compound	system	functional	remark	result
p(2×2)-O/Ir(111) (0.25 ML, fcc hollow)	surface O atom (bonded to Ir, and to C and Ga of the adsorbate; 1.0 Å above the adsorbate-free surface's top heavy atom) beside reacted GaEt3 (split into C2H5Ga (on Ir and O), C2H5 (on O) and C2H5 (on Ir)), at a coverage of 0.98/nm²	PBEsol ΔSCF on r2SCAN+rVV10 geometries	its lab check passed, but had no case like this; other products may be lower	oxygen 1s electron binding energy below the Fermi level after calibration against a single experimental peak 530.82 eV
one chlorine atom incorporated on the aluminum sublattice of CoAl at 4.1 Å below the Al/Co-terminated (110) face	-	BEEF-vdW on rescaled rev-vdW-DF2 geometries	the same calculation in rev-vdW-DF2 missed its lab check on pure metals	Cl-for-Al substitutional energy with μ(Cl) = E(HCl, gas) − ½E(H<sub>2</sub>, gas) and μ(Al) = E(solid Al) per atom 5.74 eV
iron–tantalum neutral-atom pair in isolation	lowest state identified, atoms colliding head-on, vs. initial relative kinetic energy	scalar-relativistic PBE0	not checked against measurements	minimum internuclear distance at a collision energy of 300 eV 0.836 Å; minimum internuclear distance at a collision energy of 1000 eV 0.635 Å; minimum internuclear distance at a collision energy of 3000 eV 0.4604 Å
In<sub>2</sub>O<sub>3</sub> (amorphous)	In atom (bonded to 6 O; 3.52 Å from the defect) at an O vacancy holding two H (charge +2; as one H on metal and a hydroxyl; the missing O was bonded to 4 In; nearest metals In at 2.0 Å, In at 2.1 Å, In at 2.7 Å, In at 2.8 Å and In at 3.8 Å)	HSE06 on r2SCAN geometries	such values missed their lab check, which had only other elements; a learned potential made the glass	quadrupole coupling constant C_Q of ¹¹⁵In -84 MHz
low-quartz SiO<sub>2</sub> (0001) surface covered with geminal silanols at 9.7 OH groups per nm²	etch step (*O)2SiF2 + COF2(g) → (*O)SiF3 + *OCOF (COF2 breaking the Si-O back bond), supercell cross-section 1.44 nm²	transition-state theory on HSE06-D3(BJ)//r2SCAN+rVV10 with a ωB97M-V cluster correction	r2SCAN+rVV10 missed its lab check on barriers	log base 10 of the number of barrier crossings per second per open site from the gas at 25 °C and 1 Torr -41.7; log base 10 of the number of barrier crossings per second per open site from the gas at 250 °C and 1 Torr -24.0; log base 10 of the number of barrier crossings per second per open site from the gas at 600 °C and 1 Torr -14.4; base-10 logarithm of the first-order rate constant in s⁻¹ for reaction of the adsorbed reactant at 25 °C -36.0; base-10 logarithm of the first-order rate constant in s⁻¹ for reaction of the adsorbed reactant at 250 °C -16.2; base-10 logarithm of the first-order rate constant in s⁻¹ for reaction of the adsorbed reactant at 600 °C -5.7
amorphous multicomponent oxide with In, Ga and Zn cations in a mole ratio of 2:2:1	O atom (bonded to 2 In and 2 Zn; 2.46 Å from the defect) at interstitial H (charge -1; as H on metal; nearest metals Zn at 1.9 Å, In at 1.9 Å, In at 2.1 Å, In at 3.2 Å and In at 3.3 Å)	DFT-r2SCAN	not checked against measurements; a learned potential made the glass; usually not the lowest form at this charge; without the cell's charged background, about 0.2 eV higher per unit of positive charge; with the core hole its sign may differ	initial-state O 1s core-level binding energy shift relative to the O average in the defect-free film -0.25 eV; ΔE<sub>B</sub>(O 1s, initial state) with respect to the same site in the defect-free cell -0.07 eV
elementary step CH<sub>2</sub>CHCHCH<sub>2</sub>* + * → CH<sub>2</sub>CHCCH<sub>2</sub>* + H* on Ru(10-15)	-	harmonic transition-state theory on optB88-vdW//rev-vdW-DF2	the same calculation in rev-vdW-DF2 missed its lab check on barriers	log10 of the forward rate coefficient in s⁻¹ at 200 °C 2.9; log10 of the forward rate coefficient in s⁻¹ at 300 °C 4.6; log10 of the forward rate coefficient in s⁻¹ at 400 °C 5.8; log10 of the reverse rate coefficient in s⁻¹ per surface site at 300 °C, for unit coverages of the reacting species 7.2; reactive sticking coefficient at 300 °C (log10) 0.0
2×1-reconstructed Si(100) slab with both atoms of every dimer singly F-terminated	surface Si atom (bonded to 3 Si, and to C of the adsorbate; 1.5 Å below the adsorbate-free surface's top heavy atom) beside reacted InMe3 (split into C2H6FIn (with F from the slab, with no bond to the surface) and CH3 (on Si)), at a coverage of 0.85/nm²	HSE06 ΔSCF on r2SCAN+rVV10 geometries	its lab check passed, but had no case like this; other products may be lower	Si 2p3/2 BE (vs. E<sub>vac</sub> of the adsorbate-free surface, one-point calibration to experiment) 105.88 eV; E<sub>B</sub>(Si 2p3/2) − E<sub>B</sub>(substrate Si 2p3/2) 0.16 eV
bare C54-TiSi2(001)	MoO2Cl2 adsorbed on a full inhibitor layer of butanal (bound by butanal → C4H7O* + H*; 3.8 per nm²), 1.57 nm² cell, gas at 10 Pa	transition-state theory on rev-vdW-DF2//r2SCAN+rVV10	not checked against measurements; other bonds change too; the reference layer relaxed to a lower form; the slab has a lower form; with estimated vibrations	base-10 logarithm of the equilibrium fractional coverage of the intact adsorbate at 400 °C, without reactions -1.4
IrCl3(a) + H(a) → IrCl2(a) + HCl(a) step at the silicon-terminated (011) plane of IrSi (indexed with b < a < c)	-	harmonic transition-state theory on optB88-vdW//rev-vdW-DF2	the same calculation in rev-vdW-DF2 missed its lab check on barriers; a bond is so stretched that an adsorbate may be little more than its pieces; a lower path, on which other bonds change too, may exist	log10(k<sub>f</sub>/s⁻¹) at 200 °C, per site at unit coverages 3.0; log10(k<sub>f</sub>/s⁻¹) at 300 °C, per site at unit coverages 4.9; log10(k<sub>f</sub>/s⁻¹) at 400 °C, per site at unit coverages 6.2
dissociative electron attachment to gas-phase CF<sub>2</sub>I<sub>2</sub> yielding CFI<sub>2</sub>⁻ + F	-	r2SCAN-D4//ωB97X-D3(BJ)	not checked against measurements	thermochemical reaction threshold ΔE(0 K) 2.12 eV
an isolated pair of neutral Y and Xe atoms	lowest electronic state found, head-on collision, by centre-of-mass energy	scalar-relativistic CCSD(T)	not checked against measurements	minimum internuclear distance at a collision energy of 1 eV 2.690 Å; minimum internuclear distance at a collision energy of 3 eV 2.358 Å; minimum internuclear distance at a collision energy of 30 eV 1.654 Å; minimum internuclear distance at a collision energy of 100 eV 1.290 Å; minimum internuclear distance at a collision energy of 300 eV 0.978 Å; minimum internuclear distance at a collision energy of 1000 eV 0.708 Å